Calculated properties

We ran r2SCAN+U+rVV10 on I5VY [C2/m, #12] (remark: the magnetic order is undecided) and found that its maximum magnetic moment on an individual atom is 2.72 μB, its μ0M is 0.00 T and its energy change from FM to the most stable non-FM ordering is 0.0 meV per magnetic atom.